r²SCAN+rVV10 gives pseudomorphic Ir on Au(111) (2 monolayers) a work function, φ of 5.58 eV, a d_min(first layer–Au_sub) of 2.82 Å, a Bader partial charge per atom in the first layer of 0.10 e, a magnitude of the Hirshfeld spin moment per top-layer atom of 0.30 μB and a d-band center of the top layer relative to the Fermi level of -2.10 eV.

r²SCAN+rVV10 gives pseudomorphic Al/Nb(100) (3-monolayer film) a work function, φ of 4.67 eV, a d_min(first layer–Nb_sub) of 2.78 Å, a Bader partial charge per atom in the first layer of 0.05 e and a magnitude of the Hirshfeld spin moment per top-layer atom of 0.00 μB.

r²SCAN+rVV10 gives Pd(111) + 7.6 H/nm² (adsorbed on the bare surface) (0.79 nm² supercell) (remark: its electronic state is in doubt; r2SCAN+rVV10's magnetism here may be an artefact; this method missed its lab check on level shifts) an E_vac − EF of 5.44 eV and a change in work function from the unmodified surface of 0.18 eV.

rev-vdW-DF2 predicts that atomic Si adlayer on Mo(321) (supercell area of 1.11 nm²) has an electron work function at a surface coverage of 13.5 nm⁻² of 4.74 eV, a mean net charge per adsorbate from Bader analysis, coverage 13.5 per nm² of -0.16 e, an electron work function at a surface coverage of 16.2 nm⁻² of 4.81 eV and a mean net charge per adsorbate from Bader analysis, coverage 16.2 per nm² of -0.12 e.

r2SCAN predicts that a free-standing [111] NW (diameter 0.42 nm) of Al1 Mo3 [Pm-3n] (8 atoms per unit cell, composition Al₂Mo₆) (remark: this method missed its lab check on elements' work functions; partly reconstructed from the ideal cut; magnetic here, unlike the bulk, perhaps spuriously; counted from a Fermi level inside its gap) has an electron work function of 3.81 eV.

r²SCAN+rVV10 predicts that pseudomorphic Os/Pt(100) (1 monolayer) has a work function, φ of 5.71 eV, a d_min(first layer–Pt_sub) of 2.64 Å, a Bader partial charge per atom in the first layer of 0.17 e, a magnitude of the Hirshfeld spin moment per top-layer atom of 0.57 μB and a d-band center of the top layer relative to the Fermi level of -1.55 eV.

rev-vdW-DF2 predicts that an adlayer of OH on Si-terminated C54-TiSi2(111) (1.36 nm² cell) (remark: the surface itself rearranges; at best metastable in rev-vdW-DF2; lies above a mixture of thinner and denser layers in rev-vdW-DF2; may be far too high, as forms that rebuild the surface were set aside) has an electron work function at a surface coverage of 16.1 nm⁻² of 3.52 eV and a mean net charge per adsorbate from Bader analysis, coverage 16.1 per nm² of -0.81 e.

r2SCAN gives an unsupported (110) film with a thickness of 3.01 nm, made of Co1 Si2 [Fm-3m] (16 monolayers) (remark: this method missed its lab check on elements' work functions) an electron work function of 4.93 eV.

rev-vdW-DF2 predicts that a CHC adlayer on the Si-terminated PtSi(011) surface (axes b < a < c) (supercell area of 1.58 nm²) has an electron work function at a surface coverage of 6.3 nm⁻² of 3.73 eV and a mean net charge per adsorbate from Bader analysis, coverage 6.3 per nm² of -0.77 e.

r²SCAN+rVV10 gives single V atom on unsupported single-vacancy (SV) graphene, one C removed and the 3 vacancy-edge atoms exchanged for N (as adsorbed, periodic sheet model with 71 atoms) a φ on the metal-atom side of 3.31 eV.

r²SCAN+rVV10 predicts that pseudomorphic Au on Re(0001) (3 monolayers) has a work function, φ of 5.38 eV, a d_min(first layer–Re_sub) of 2.87 Å, a Bader partial charge per atom in the first layer of -0.15 e, a magnitude of the Hirshfeld spin moment per top-layer atom of 0.00 μB and a d-band center of the top layer relative to the Fermi level of -3.80 eV.

r2SCAN gives a free-standing 0.58 nm diameter [110] nanowire of MoSi2 [I4/mmm] (9 atoms per repeat, as Mo3Si6) (remark: this method missed its lab check on elements' work functions; partly reconstructed from the ideal cut; counted from a Fermi level inside its gap) an electron work function of 4.74 eV.

RPBE//r²SCAN+rVV10 predicts that Ir(100) + 10.2 H/nm² (adsorbed on the bare surface) (1.18 nm² supercell) (remark: r2SCAN+rVV10 missed its lab check on level shifts) has an E_vac − EF of 5.35 eV and a change in work function from the unmodified surface of -0.05 eV.

r2SCAN gives an unsupported (110) film with a thickness of 0.21 nm, made of Al1 Rh1 [Pm-3m] (number of atomic layers N = 1) (remark: this method missed its lab check on elements' work functions; magnetic here, unlike the bulk, perhaps spuriously) an electron work function of 4.76 eV.

r²SCAN+rVV10 gives initially bare Al(110), after adsorbing 13.3 N per nm² (0.90 nm² cell) (remark: a rebuilt layer, which a real surface needn't reach; this method missed its lab check on level shifts) an E_vac − EF of 3.25 eV and a change in work function from the unmodified surface of -0.93 eV.

RPBE//r²SCAN+rVV10 predicts that RuAl(110) + 8.0 Br/nm² (adsorbed on the bare surface) (1.00 nm² supercell) (remark: r2SCAN+rVV10 missed its lab check on level shifts; r2SCAN+rVV10's magnetism here may be an artefact) has an E_vac − EF of 4.38 eV and a change in work function from the unmodified surface of -0.20 eV.